Calculated properties

gaseous OsOF3, name: trifluorooxoosmium / G0W0@ωB97X-D3(BJ)//ωB97X-D3(BJ) (remark: not checked against measurements) / binding energy of occupied level 1 counted down from the HOMO, degenerate levels counted once: 11.2 eV / binding energy of occupied level 2 counted down from the HOMO, degenerate levels counted once: 11.6 eV / binding energy of occupied level 3 counted down from the HOMO, degenerate levels counted once: 11.6 eV / binding energy of occupied level 4 counted down from the HOMO, degenerate levels counted once: 14.5 eV / binding energy of occupied level 5 counted down from the HOMO, degenerate levels counted once: 15.1 eV / binding energy of occupied level 6 counted down from the HOMO, degenerate levels counted once: 15.5 eV
β-Si₃N₄(0001) with surface densities of 6.0 nm⁻² for NH₂ and 6.0 nm⁻² for NH, gain peak (mostly the N-H stretch of hydrogen-bonded NH bonded to two Si; the lower in wavenumber of 2 such) in the infrared difference spectrum (after less before, reacting groups only, field normal to the surface, 20 cm-1 line width) of the step N-H* + SiCl4 → N-SiCl3* + HCl, computational cell 1.5 nm² in area / r2SCAN+rVV10 (remark: such values missed their lab check in r2SCAN+rVV10; the product may have lower forms) / harmonic vibrational wavenumber ν̃: 2987 cm⁻¹
indium zinc oxide (amorphous, 5 In per 1 Zn), O atom (bonded to 3 In and 1 Zn; 3.74 Å from the defect) at interstitial H (charge -1; as H on metal; nearest metals In at 1.9 Å, In at 1.9 Å, In at 3.1 Å, In at 3.3 Å and Zn at 3.4 Å) / HSE06 on r2SCAN geometries (remark: such values missed their lab check; a learned potential made the glass; usually not the lowest form at this charge) / ¹⁷O quadrupolar coupling constant C_Q: 3.19 MHz
non-crystalline In–Ga–Zn oxide with [In]:[Ga]:[Zn] = 3:2:1, O atom (bonded to 3 In and 1 Ga; 3.86 Å from the defect) at interstitial H (charge +1; as a hydroxyl; nearest metals Ga at 2.5 Å, In at 2.7 Å, Zn at 2.8 Å, Ga at 3.1 Å and In at 3.1 Å) / LAK on r2SCAN geometries (remark: such values missed their lab check; a learned potential made the glass; includes a lasting rearrangement of the glass) / ¹⁷O quadrupolar coupling constant C_Q: 2.98 MHz
Si-terminated TaSi₂(101̄2) surface with one Si atom at 1.9 Å depth replaced by Zr, Zr does not stay on-site when relaxed / r2SCAN+rVV10 on rescaled rev-vdW-DF2 geometries (remark: the same calculation in rev-vdW-DF2 missed its lab check on pure metals; a host atom moved far off its site) / Zr_Si defect formation energy with chemical potentials from solid Zr and solid Si: 1.97 eV / energy change on moving the impurity to this site from an equivalent site 4.2 Å below the surface: 0.11 eV
amorphous Ga-Zn oxide (Ga:Zn = 1:2), Zn atom (bonded to 5 O; to 4 O without the defect; 2.69 Å from the defect) at interstitial H (charge -1; as a hydroxyl; nearest metals Ga at 2.3 Å, Zn at 2.4 Å, Zn at 2.6 Å, Zn at 2.7 Å and Zn at 3.0 Å) / LAK on r2SCAN geometries (remark: such values missed their lab check; a learned potential made the glass; metals trap two of the electrons, and in HSE06 such forms are almost never as stable as charge +1; includes a lasting rearrangement of the glass) / nuclear quadrupole coupling constant C_Q of ⁶⁷Zn: -13.8 MHz
gallium zinc oxide (amorphous, 1 Ga per 5 Zn), Zn atom (bonded to 4 O; 3.57 Å from the defect) at an O vacancy (charge 0; the missing O was bonded to 1 Ga and 2 Zn; nearest metals Ga at 1.5 Å, Zn at 1.5 Å, Zn at 2.2 Å, Zn at 3.2 Å and Zn at 3.6 Å) / r2SCAN (remark: not checked against measurements; a learned potential made the glass; with the core hole its sign may differ) / initial-state zinc 1s core-electron binding energy minus its mean value in the film without defects: 0.38 eV / defect-induced initial-state shift in the Zn 1s binding energy of the same atom: 0.05 eV
the reaction RuCl2(CO)3* → RuCl2(CO)2* + CO* on Ru(0001) precovered with 7.9 O per nm², 1.02 nm² cell / harmonic transition-state theory on rev-vdW-DF2 (remark: this method missed its lab check on clean surfaces' barriers; may be too fast, as any rise to the separated fragments isn't counted) / 200 °C forward rate constant, log10(k/s⁻¹): 7.1 / 300 °C forward rate constant, log10(k/s⁻¹): 8.0 / 400 °C forward rate constant, log10(k/s⁻¹): 8.7 / log10(reaction probability per collision from the gas) at 300 °C, site blocking by the layer ignored: 0.0
the reaction HCOOH* → HCO* + OH* on Ir(211) precovered with 1.6 (EtCp) per nm², 1.82 nm² cell / r2SCAN+rVV10//rev-vdW-DF2 (remark: not checked against measurements) / reaction energy E_rxn, non-interacting separate adsorbates: -0.98 eV
α-cristobalite SiO₂(101) with 4.9 single Si-OH groups per nm², reaction O-InMe2* → O-In(CH2)* + CH4 (hydrogen transfer between ligands; following O-H* + InMe3 → O-InMe2* + CH4; the grafted In is bonded to one O and one OH of the surface), slab model with a 1.63 nm² lateral cell / HSE06-D3(BJ)//r2SCAN+rVV10 (remark: not checked against measurements; other bonds change too) / energy of reaction to the separated products: 0.02 eV
CH₂CNH adsorbed on the Co/Si termination of CoSi₂(110) / RPBE//rev-vdW-DF2 (remark: the same calculation in rev-vdW-DF2 missed its lab check on binding energies) / Gibbs adsorption energy within the harmonic approximation at 200 °C and 10 Pa: -0.08 eV / Gibbs adsorption energy within the harmonic approximation at 300 °C and 10 Pa: 0.21 eV / Gibbs adsorption energy within the harmonic approximation at 400 °C and 10 Pa: 0.49 eV
bare silicon (001) surface with a 2×1 reconstruction, band of the twist of SiH2 bonded to Cl and Ge (one mode per cell) at the reacting site after the step SiH3Cl(g) → SiH2Cl* + H* (at neighbouring atoms of two dimers in one row (bare Si and bare Ge)), computational cell 2.4 nm² in area / r2SCAN+rVV10 (remark: not checked against measurements; the product may have lower forms) / absolute IR intensity A per cell (E-field perpendicular to the surface): 0.0 km/mol
gallium monophosphide, potassium substituting for gallium, atoms exchanged with reservoirs of the pure elements / rev-vdW-DF2 with HSE06 band edges (remark: not converged with the cell's size; not checked against measurements) / ΔH_f (E_F = E_VBM + E_g/2): 3.42 eV / energetically most favorable charge state, Fermi level halfway between VBM and CBM: -1 e
cubic strontium titanium trioxide, manganese substituting for strontium, atoms exchanged with reservoirs of the pure elements / rev-vdW-DF2 with HSE06 band edges (remark: not checked against measurements) / ΔH_f (E_F = E_VBM + E_g/2): 4.11 eV / energetically most favorable charge state, Fermi level halfway between VBM and CBM: 1 e
W substituted at the Ru position in non-crystalline Ru₅₀Ta₅₀, site-averaged / r2SCAN (remark: this method missed its lab check; a learned potential made the glass; only 1 site gave a value; sites were chosen for an easy hop of the host's atom) / vacancy-hop activation energy relative to Ru self-diffusion (migration barrier difference minus binding energy): -0.03 eV
clean GaAs(111)A-(2×2) surface, neutral Se atom on As's site, slab model with a 1.66 nm² lateral cell / r2SCAN+rVV10 (remark: includes a rearrangement of the surface) / mean length of the Se atom's bonds to the host (in the second atomic layer (a fourfold site)): 2.59 Å
thermal atomic layer deposition of Ni₂Al₃ on the Al-terminated Ni₂Al₃(101̄1) surface from NiCp(NO) followed by Al(CH₃)₃, doses: 10 Pa for 2 s then 100 Pa for 10 s, with 5 s purges / a mean-field microkinetic model on rev-vdW-DF2 (worse than guessing on published processes) (remark: this model missed its lab check; growth from the precursor alone may be false; the model has no sink for the precursor's carbon, so any that stays limits growth; no growth of Ni2Al3, with solid AlN favoured; that may be false, as this functional puts deposition too far uphill) / net areal density of Al atoms added per cycle at 100 °C: 0.00 atoms/nm² / net areal density of Ni atoms added per cycle at 100 °C: 0.00 atoms/nm²
aqueous-phase scission of the yttrium–oxygen bond in Y(OH)₂(H₂O)-OY(OH)₂(H₂O) (a molecular model for Y₂O₃) by the F⁻ ion, 3 additional explicit water molecules, 1 M etchant, pathway in which the metal first binds the incoming group / ωB97M-V/SMD//B3LYP-D4 (remark: this method missed its lab check; includes the metal's uptake of water; the metal may hold too few waters; forms with a further bridge, which can be much lower, were left out) / first transition-state free energy referenced to the reactants at infinite separation (yttrium–fluorine bond formation, 25 °C): -31.0 kJ mol⁻¹ / Gibbs free energy of the product complex relative to the separated reactants at 25 °C: -48.4 kJ mol⁻¹
H2 adsorbed on Si-terminated Mo3Si(110) precovered with 8.9 Cl per nm², 1.35 nm² cell / rev-vdW-DF2 / adsorbate H–H bond length: 0.75 Å
zinc-blende InP [F-43m], P on In's site next to Sn on In's site, charge +1, atom: P with 3 P at 2.24 Å, part of the defect / r2SCAN ΔSCF (remark: such values missed their lab check, which had only other elements; one k-point can split like atoms by about 0.3 eV) / P 2p core-level shift relative to the perfect crystal: 1.89 eV / initial-state contribution to the P 2p core-level shift relative to the perfect crystal: 1.72 eV / core-hole screening component of the phosphorus 2p XPS chemical shift vs. the defect-free crystal: 0.17 eV
the aqueous conversion of [Cr(C2H8N2)(OH)(H2O)3]²⁺ (octahedral, quartet, ligand bound by 2 amine N) to [Cr(C2H9N2)(OH)2(H2O)3]²⁺ (octahedral, quartet, ligand bound by 1 amine N, protonated at amine N), balanced by liquid water; ligand, in any protonation state: ethylenediamine / r2SCAN-D4/SMD//B3LYP-D4 with no outer waters (remark: not checked against measurements) / standard Gibbs free energy change at 25 °C: 21.5 kJ mol⁻¹
the transition state for diffusion of Cl into the Si-terminated IrSi(011) surface, axes b < a < c, 1.3 Cl atoms/nm², between its most stable site on the surface and that up to 2.15 Å deep / rev-vdW-DF2 (remark: a whole plane shifted sideways, so it may depend on the slab's size; the saddle leads to a state with a displaced host atom) / z(Cl) − z(top atoms of clean surface): -1.91 Å / closest chlorine–silicon contact distance: 2.24 Å / closest chlorine–iridium contact distance: 2.33 Å / Bader net atomic charge Q(Cl): -0.61 e
non-crystalline In–Ga–Zn oxide with [In]:[Ga]:[Zn] = 1:4:1, In atom (with a share of the trapped electrons; neighbours O at 2.11, 2.17, 2.24, 2.46 and 2.46 Å; nearest metal Ga at 2.56 Å; 2.75 Å from the defect) at interstitial H (charge -1; as a hydroxyl; nearest metals In at 2.4 Å, Ga at 2.5 Å, Ga at 2.7 Å, In at 2.8 Å and In at 2.8 Å) / HSE06 on r2SCAN geometries (remark: such values missed their lab check, which had only other elements; a learned potential made the glass; metals trap two of the electrons, and in HSE06 such forms are almost never as stable as charge +1; includes a lasting rearrangement of the glass) / ¹¹⁵In NQCC (C_Q): -334 MHz / η_Q: 0.53
luzonite Ga3AlAs4 [P-43m], interstitial P, an ordered alloy / r2SCAN / phosphorus Bader net charge at a total defect charge of +1: -0.48 e / phosphorus Bader net charge at a total defect charge of -1: -1.06 e
Si4O5N2 on Si(001), O atom (bonded to 2 Si at 1.62 Å with an angle of 175°; 4.9 Å from the defect's centre; 0.5 Å into the amorphous Si4O5N2 from the interface) at an O vacancy (charge 0; 4.7 Å into the amorphous Si4O5N2 from the interface) in a stack / r2SCAN ΔSCF on HSE06 geometries (remark: atoms' shifts narrowly missed their lab check; one small model of the interface) / O 1s core-level shift (CLS) referenced to the same atom in the defect-free cell: -0.08 eV
amorphous-phase Ru₂₄Ta₃₆N₄₀, melt-quench model, fixed atomic positions / LDA + Kubo-Greenwood on PBEsol geometries (remark: the same calculation in r2SCAN missed its lab check on glasses; the true value may be far higher, owing to localization; not fully relaxed; a learned potential made the glass) / ρ(T → 0): 326 uOhm cm
monoclinic P21/c HfO₂ doped with 12.5% Ti on the cation sites, lattice-matched to the polar phase's (111) plane under -2% biaxial strain, own minimum-energy orientation, cation disorder from a single Hf₂₈Ti₄O₆₄ SQS / HSE06 on r2SCAN+rVV10 geometries (remark: not checked against measurements; the monoclinic phase is strongly distorted) / highest occupied electronic level measured from that of the polar Pca2_1 film, with energies lined up at the anions: -0.15 eV / CBM relative to the polar Pca21 film's CBM, anion-aligned: -0.02 eV
one incorporated water molecule, molecular or as an OH pair, in amorphous Ga-Zn-O with atomic ratio Ga:Zn = 5:1, at a site beside a void where it rests at charge 0 as a whole molecule, with O bonded to Ga at 1.96 Å, Fermi level at the conduction band minimum, against water vapour / HSE06 (relaxed in HSE06) (remark: a learned potential made the glass; not checked against measurements, and a related check on crystals missed; without dispersion; one site in one model) / E_form, charge state 0: -1.10 eV
niobium(III) nitride [Fm3̄m], pulled along [111] under a steady isostatic pressure of 8 GPa, otherwise free to deform, stress and strain zeroed after pressurization / RPBE (remark: in r2SCAN the structure is unstable, or nearly so, even before it's strained) / true tensile stress at 45% strain: 97.1 GPa / true tensile stress at 47.5% strain: 98.6 GPa / true tensile stress at 50% strain: 99.4 GPa / true tensile stress at 52.5% strain: 99.6 GPa / true tensile stress at 55% strain: 99.2 GPa / true tensile stress at 57.5% strain: 98.0 GPa
aqueous Si-O scission with the HF/H₃O⁺ pair as the etchant (SiF₃-OSi(OH)₂F cluster for SiO₂), reactants plus 3 explicit H2O, preformed etchant complex conc. 1 M, associative mechanism / ωB97M-V/C-PCM//B3LYP-D4 (remark: this method missed its lab check) / relative Gibbs energy of TS4 (Si-O bond breaking, 25 °C, separated reactants set to zero): 47.3 kJ mol⁻¹ / Gibbs free energy of the product complex relative to the separated reactants at 25 °C: 42.4 kJ mol⁻¹
elementary step cyclo[CH₂CH₂CH₂CH₂CH₂CH₂]* → cyclo[CH₂CH₂CH₂CH₂CH₂CH]* + H* on the Rh(100) surface / optB88-vdW//rev-vdW-DF2 (remark: not checked against measurements) / reaction energy E_rxn, non-interacting separate adsorbates: 0.04 eV
an O vacancy with added F near the interface of HfO2 on Si(001), 6.5 Å into the amorphous HfO2 from interface 1, the upper (001) face of Si against HfO2 / HISS (remark: one site in one model; shallow levels aren't counted) / charge state stable for all Fermi levels in the Si band gap: 1 e